wurtzite GaN [P63mc], Sb on N's site, charge +2, spin 1, about C1 symmetry, nucleus: Ga with 3 N at 1.89 to 1.90 Å and 1 Sb at 2.51 Å, 2.51 Å from the atom with the most spin
functional: HSE
remark: the ground state is unsure; the isotropic part lacks core polarization
isotropic hf interaction constant a of ⁶⁹Ga: -60.1 MHz
⁶⁹Ga anisotropic hyperfine parameter b (A∥ = a + 2b): 19.2 MHz

β-Ga2O3 [C2/m], Al on Ga's site next to a vacancy of Ga, charge -1, spin 1, on the Ga site with 4 O at a mean 1.84 Å and the Ga site with 4 O at a mean 1.84 Å, about C2h symmetry, nucleus: Ga with 6 O at 1.92 to 2.11 Å, 3.46 Å from the atom with the most spin, mean of 2 alike
functional: DD-PBE0 on HSE06 geometries
remark: the isotropic part lacks core polarization
isotropic hf interaction constant a of ⁶⁹Ga: -1.04 MHz
⁶⁹Ga anisotropic hyperfine parameter b (A∥ = a + 2b): 0.21 MHz

indium gallium zinc oxide (InGaZnO$_{4}$) [P2/m], In vacancy defect (VIn), Ga and Zn ordered in rows, charge 0, spin 1/2, on the In site with 6 O at a mean 2.19 Å, about C1 symmetry, nucleus: Ga with 4 O at 1.80 to 1.97 Å, 2.31 Å from the atom with the most spin
functional: r²SCAN on HSE06 geometries
remark: the state is in doubt; the isotropic part lacks core polarization; in a test radical the isotropic part was over 25% off the all-electron value
isotropic hf interaction constant a of ⁶⁹Ga: -16.8 MHz
⁶⁹Ga anisotropic hyperfine parameter b (A∥ = a + 2b): 0.59 MHz

gallium monoarsenide (GaAs), O-for-As substitution (OAs), charge 0, spin 1/2, about C3v symmetry, nucleus: Ga with 3 As at 2.46 Å, with the most spin
functional: DD-PBE0 on HSE06 geometries
remark: this charge is never the stable one; the isotropic part lacks core polarization
isotropic hf interaction constant a of ⁶⁹Ga: 1441 MHz
⁶⁹Ga anisotropic hyperfine parameter b (A∥ = a + 2b): 66.1 MHz

zinc-blende GaP [F-43m], vacancy of P, charge 0, spin 1/2, about Cs symmetry, nucleus: Ga with 4 P at 2.36 to 2.37 Å, 3.92 Å from the atom with the most spin, mean of 2 alike
functional: PBEsol on HSE06 geometries
remark: this charge is never the stable one; the isotropic part lacks core polarization
isotropic hf interaction constant a of ⁶⁹Ga: 63.6 MHz
⁶⁹Ga anisotropic hyperfine parameter b (A∥ = a + 2b): 3.39 MHz

rutile tin(IV) oxide [P4$_{2}$/mnm], Ga-for-Sn substitution (GaSn), charge 0, spin 1/2, about C2v symmetry, nucleus: Ga with 6 O at 1.90 to 2.20 Å, part of the defect, 2.2 Å from the atom with the most spin
functional: DD-PBE0 on HSE06 geometries
remark: the isotropic part lacks core polarization
isotropic hf interaction constant a of ⁶⁹Ga: -26.2 MHz
⁶⁹Ga anisotropic hyperfine parameter b (A∥ = a + 2b): 0.15 MHz